{"compound": "amorphous phase of In-Ga-Zn-O with 1:1:2 cation stoichiometry", "system": "H atom (of a hydroxyl; nearest O at 0.978 and 2.27 Å; its O has Ga at 1.90 Å (which has 4 O), Zn at 2.07 Å (5 O)) at interstitial H (charge +1; as a hydroxyl; nearest metals Ga at 2.4 Å, Zn at 2.6 Å, Zn at 2.8 Å, Ga at 2.8 Å and In at 3.0 Å)", "method": "LAK on r²SCAN geometries", "remark": "such values missed their lab check, which had only other elements; a learned potential made the glass", "NQCC C_Q for ²H [MHz]": 0.261, "asymmetry η_Q of the quadrupole coupling tensor": 0.04}
{"compound": "bare W(110)", "system": "tetrakis(dimethylamido)molybdenum adsorbed on a full inhibitor layer of acetylacetone (enol) (bound by Hacac → C5H7O2* + ½ H2; 2.7 per nm²), less one molecule per cell,, 1.48 nm² cell", "method": "r²SCAN+rVV10", "remark": "not checked against measurements; it binds more strongly between the inhibitors", "adsorption energy of the intact molecule, negative when bound [eV]": -1.14}
{"compound": "reaction Mo(Cp)* + H* → Mo* + CpH* on Mo(110)", "method": "r²SCAN+rVV10//rev-vdW-DF2", "remark": "this method puts whole depositions too far uphill", "Δ_rE for separately adsorbed species [eV]": 0.68}
{"compound": "atomic H adsorbed on Mo/Si-terminated tetragonal MoSi2(110)", "method": "optB88-vdW//rev-vdW-DF2", "remark": "the same calculation in rev-vdW-DF2 missed its lab check", "E_form (ref. H2(g)) [eV]": -0.22}
{"compound": "GaN", "space_group": "#186", "system": "wurtzite structure, in tension along [0001], other stresses relaxed", "method": "r²SCAN", "lateral strain normal to both the tensile axis and [2-1-10] at 13.4% elongation [%]": -1.3, "lateral strain normal to both the tensile axis and [2-1-10] at 15% elongation [%]": -1.2, "lateral strain normal to both the tensile axis and [2-1-10] at 17.5% elongation [%]": -0.8}
{"compound": "amorphous Al2O3 with 7.2 OH per 100 Å² of surface", "system": "reaction [C5H7O2]* + Mo(C6H6)2 → [C5H7O2]Mo(C6H6)* + C6H6 at a full inhibitor layer of acetylacetone (enol) (bound by Hacac + OH* → C5H7O2* + H2O; 3.6 per nm²), less one molecule per cell,, 1.11 nm² cell", "method": "HSE06-D3(BJ)//r²SCAN+rVV10", "remark": "not checked against measurements; a lower path may exist; a structure isn't fully relaxed; an unconfirmed saddle; one patch of a glass that a learned potential made; the slab has a lower form", "ΔE‡ relative to the separated reactants [eV]": 2.03}
{"compound": "adsorbate-free Cu(111) surface", "system": "ordered monolayer of the sulfonic acid C4H10O3S (R-SO3H → RSO3* + ½ H2, R = butyl), 5.21 molecules per nm², 2 per cell", "method": "rev-vdW-DF2", "remark": "this kind of calculation missed its lab check; such changes were mostly too negative", "Φ_coated − Φ_uncoated [eV]": -0.53}
{"compound": "(001)-oriented rock-salt MgO/CaO superlattice", "system": "1 and 1 cation planes in turn, stress-free", "method": "HSE06 on r²SCAN+rVV10 geometries", "remark": "not checked against measurements", "energy relative to 0.5 rock-salt MgO + 0.5 rock-salt CaO [meV per formula unit]": 346.4}
{"compound": "H_i near the interfaces of the HfO2/SiO2/Si(001) stack", "system": "1.0 Å into the Si from interface 1, the upper (001) face of Si against SiO2, bonded to 2 Si at charge +1, bonded to 1 Si at charge -1, Fermi level at the VBM of Si, against H2 molecules", "method": "r²SCAN", "remark": "one site in one model; not checked against measurements", "E_f (q = +1) [eV]": 0.73}
{"compound": "clean (100)-oriented TiN surface", "system": "TiCl4 adsorbed on a full inhibitor layer of acetic acid (bound by AcOH → C2H3O2* + ½ H2; 5.6 per nm²), less one molecule per cell,, 1.78 nm² cell", "method": "r²SCAN+rVV10", "d_min(Cl_molecule–Ti_surface) [Å]": 2.58, "elevation of the precursor's Ti above the highest non-hydrogen atom of the undisturbed layer [Å]": -0.1, "Bader net charge of the adsorbate [e]": -0.77}
{"compound": "polar orthorhombic (Pca21) Hf0.5Zr0.5O2 with Er on 18.8% of the cation sites and compensating vacancies on 4.69% of the O sites", "system": "stress-free, one quasi-random Hf13Zr13Er6O61 cell", "method": "HSE06", "remark": "not checked against measurements; the polar phase is strongly distorted; a more distorted form of the stress-free polar phase is lower", "average high-frequency dielectric constant ε_∞": 4.36}
{"compound": "gas-phase DEA channel ZrCl3(NSi2H6) + e⁻ → ZrCl3 + NSi2H6⁻", "method": "r²SCAN-D4//ωB97X-D3(BJ)", "remark": "not checked against measurements", "0 K thermochemical threshold energy [eV]": 1.59}
{"compound": "(Ca, Ta) co-doped anatase TiO2 (1 Ca_Ti + 2 Ta_Ti in 16 f.u.)", "system": "lowest arrangement found, stress-free, space group P1", "method": "r²SCAN+rVV10", "remark": "not checked against measurements", "smallest unit-cell parameter [Å]": 3.804, "length of the intermediate cell axis [Å]": 3.817, "max(a, b, c) [Å]": 9.757, "V per formula unit [Å3]": 35.41, "maximum atomic offset with respect to the ideal structure [Å]": 0.32}
{"compound": "[Co(C4H4O5)(H2O)3] in water", "system": "octahedral, quartet, ligand bound by 1 alcohol OH and 2 carboxyl O, protonated at coordinated alcohol O; ligand, in any protonation state: L-malate", "method": "ωB97M-V/SMD//B3LYP-D4 with no outer waters", "Co–O(carboxyl) Wiberg bond index": 0.20, "Wiberg bond order from Co to the ligand's alcohol OH": 0.13, "minimum cobalt–water Wiberg bond index": 0.13, "maximum Co–OH₂ Wiberg bond index": 0.16}
{"compound": "LiSrGe2", "space_group": "Pnma", "system": "r2SCAN structure, axes b < a < c", "method": "LAK", "a-axis ρ₀λ figure of merit in the constant-mean-free-path approximation [×10⁻¹⁶ Ω m²]": 26.1, "(ρ₀λ)_b, constant mean free path [×10⁻¹⁶ Ω m²]": 21.6, "ρλ along the c axis at constant λ [×10⁻¹⁶ Ω m²]": 120, "product of bulk resistivity and electron mean free path ρ_0λ (constant λ, conductivity averaged over directions) [×10⁻¹⁶ Ω m²]": 32.3}
{"compound": "reaction Al(Me-amd)* → Al* + Me-amd* on Al/Co-terminated CoAl(110)", "system": "Me-amd: N,N'-dimethylacetamidinate", "method": "rev-vdW-DF2", "remark": "this method puts whole depositions too far uphill", "Δ_rE for separately adsorbed species [eV]": 0.58}
{"compound": "free-standing (-111) slab of monoclinic (P21/c) ZrO2 with 5 cation layers", "system": "with 4 × (O replaced by NH) on each face per 44 Å² cell", "method": "one-shot HSE06 on r²SCAN+rVV10 orbitals and geometries", "remark": "not checked against measurements; sensitive to the arrangement of H; the k-mesh can miss a band edge", "electron affinity from the bulk CBM, averaged over both surfaces [eV]": 0.87}
{"compound": "amorphous InGaZnO4", "system": "Zn atom (bonded to 5 O; 3.13 Å from the defect) at an O vacancy holding one H (charge -1; as H on metal; the missing O was bonded to 1 In and 2 Zn; nearest metals Zn at 1.9 Å, In at 2.2 Å, Zn at 2.4 Å, Ga at 3.0 Å and Zn at 3.5 Å)", "method": "HSE06 on r²SCAN geometries", "remark": "such values missed their lab check; a learned potential made the glass; metals trap two of the electrons, and in HSE06 such forms are almost never as stable as charge +1", "nuclear quadrupole coupling constant C_Q of ⁶⁷Zn [MHz]": -28.7}
{"compound": "YPdGa", "space_group": "#62", "system": "r2SCAN structure, axes b < a < c", "method": "r²SCAN + Boltzmann transport with a constant mean free path", "remark": "this method missed its lab check; the bands' parts of the mean Hall coefficient nearly cancel, so unequal scattering could change even its sign", "ordinary Hall effect (OHE) coefficient in a weak a-axis magnetic field at 295 K (negative for electrons) [×10⁻¹⁰ m³/C]": -1.22, "ordinary Hall effect (OHE) coefficient in a weak b-axis magnetic field at 295 K (negative for electrons) [×10⁻¹⁰ m³/C]": -1.75, "ordinary Hall resistivity per unit field ρ_H/B at 295 K for weak B along c (negative for electron-like conduction) [×10⁻¹⁰ m³/C]": -0.293, "ordinary ⟨R_H⟩ (295 K, B → 0, orientation average) [×10⁻¹⁰ m³/C]": -1.09}
{"compound": "amorphous phase of In-Ga-Zn-O with 2:1:3 cation stoichiometry", "system": "O atom (bonded to 1 In, 1 Ga and 2 Zn; to 1 In, 1 Ga and 1 Zn without the defect; 2.15 Å from the defect) at an O vacancy (charge +2; the missing O was bonded to 1 In, 1 Ga and 2 Zn; nearest metals Zn at 1.8 Å, In at 2.1 Å, Zn at 2.5 Å, Ga at 2.7 Å and Zn at 3.1 Å)", "method": "r²SCAN", "remark": "not checked against measurements; a learned potential made the glass; includes a lasting rearrangement of the glass; without the cell's charged background, about 0.2 eV higher per unit of positive charge; with the core hole its sign may differ", "initial-state O 1s core-level shift (CLS) from the mean O binding energy in the defect-free film [eV]": 0.10, "initial-state contribution to the O 1s binding energy shift, referenced to the same atom with no defect present [eV]": 0.78}
{"compound": "RuCp adsorbed on Ru(0001) precovered with 3.9 CN per nm²", "system": "1.02 nm² cell", "method": "r²SCAN+rVV10//rev-vdW-DF2", "remark": "the same calculation in rev-vdW-DF2 missed its lab check on clean surfaces", "E_form (ref. Ru(s), CH4(g), H2(g)) [eV]": 5.18, "change in adsorbate binding energy from the clean surface (positive = weakened, negative = strengthened) [eV]": -0.27}
{"compound": "otherwise H-passivated Si(110) surface", "system": "reaction Si2H5* + H* → SiH2* + SiH4(g) (elimination from an adsorbed fragment; the group's SiH3 leaves with the other site's H, and its Si atom bonds to that site) at two bonded surface atoms (Ge-Si2H5 and Ge-H), 1.25 nm² cell", "method": "HSE06-D3(BJ)//r²SCAN+rVV10", "remark": "its k-points omit Γ, so the gap may be too wide", "calculated pre-reaction bandgap of the thin slab with surface states included [eV]": 2.48, "vacuum-referenced highest occupied level of the unreacted slab [eV]": -5.54, "slab ε_LUMO referenced to the vacuum level (before reaction) [eV]": -3.06, "calculated band gap of the thin slab at the transition state (surface states included) [eV]": 1.10, "calculated electronic gap of the thin slab model with its surface states following the reaction and release of any volatile product [eV]": 2.15, "ε_HOMO of the product slab relative to the vacuum level after removal of any volatile product [eV]": -5.15}
{"compound": "gas-phase reaction WF4 → WF3 + F", "method": "PBE0-D3(BJ)", "bond dissociation enthalpy (BDE) at 298 K [kJ/mol]": 491.3, "reaction entropy ΔS_r (298 K, 1 bar) [J/(mol K)]": 146}
{"compound": "reaction Ni(PF3)4(g) + 1/2 Si2Cl6(g) + 3/2 H2(g) → NiSi(s) + 4 PF3(g) + 3 HCl(g)", "method": "ωB97M-V with measured sublimation enthalpies and rev-vdW-DF2's formation energy of the solid", "remark": "this method missed its lab check", "ΔH(298 K) of reaction [eV]": 2.18}